Computed values

transition-state theory on rev-vdW-DF2//r²SCAN+rVV10 (no better than guessing on published processes) run on Ru(0001) (bare) vs. β-Si3N4(0001) (OH: 6.0 nm⁻², NH: 6.0 nm⁻²), initial uptake of tricarbonyl(trimethylenemethane)ruthenium after the inhibitor acetylacetone (enol) (100 Pa; a layer with a one-molecule gap in each cell wherever it stays), p_precursor = 10 Pa (remark: this method missed its lab check on sticking probabilities; first steps on ideal surfaces, not a film's selectivity; the limits are for a further step that takes 1 s or no time; the slab has a lower form; this approach missed its lab check on selectivity; uptake on Ru(0001) is rough; uptake on hydroxylated Si3N4 may be too low) finished: lower limit of log10 of the uptake rate on Ru(0001) over that on hydroxylated Si3N4 (250 °C) = 11.1, lower limit of log10 of the uptake rate on Ru(0001) over that on hydroxylated Si3N4 (350 °C) = 9.3, upper limit of log10 of the uptake rate on Ru(0001) over that on hydroxylated Si3N4 (250 °C) = 13.5, upper limit of log10 of the uptake rate on Ru(0001) over that on hydroxylated Si3N4 (350 °C) = 12.3